BaAu4In4 in P42/nmc, (110) surface / DFT-r2SCAN / E_vac − EF 4.3 eV
Na2Zr6Ta3C6O6 in C2/m, (001) surface / DFT-r2SCAN / E_vac − EF 1.5 eV
Ni2 Sc1 Zr2 (20-3) surface in C2/m, treated as non-magnetic / DFT-r2SCAN / E_vac − EF 3.3 eV
Au2 C2 Si1 Ti4 (0001) surface in P63/mmc / DFT-r2SCAN / E_vac − EF 3.8 eV
zirconium(IV) telluride (ZrTe2) in P-3m1, (0001) facet / vdW-DF-cx / E_vac − EF 5.0 eV
γ-MoNi3 (011) surface, treated as non-magnetic / DFT-r2SCAN / E_vac − EF 5.0 eV
As1 Rh2 Sn1 (120) surface in Pmn21 / r2SCAN+rVV10 / E_vac − EF 4.9 eV
HfZnSi in Pnma, (101) surface / DFT-r2SCAN / E_vac − EF 4.7 eV
C1 Nd5 Se4 (151) surface in C2/m / DFT-r2SCAN / E_vac − EF 2.5 eV
Co1 Lu1 Si1 (101) surface in Pnma / DFT-r2SCAN / E_vac − EF 3.1 eV
Cs1 In1 La4 Te4 (0001) surface in R-3m / r2SCAN+rVV10 / E_vac − EF 1.6 eV
Sc3CO2 in Immm, (150) surface / DFT-r2SCAN / E_vac − EF 2.0 eV
Nb1 Os1 Ta2 W5 (50-1) surface in C2/m / DFT-r2SCAN / E_vac − EF 4.7 eV
Ca5 Ge3 Y1 (010) surface in Imm2 / DFT-PBEsol / E_vac − EF 2.8 eV
NbPd3 in Pmmn, (101) surface / DFT-r2SCAN / E_vac − EF 4.8 eV
B1 Co2 Fe1 (011) surface in Pnma / DFT-r2SCAN / E_vac − EF 4.5 eV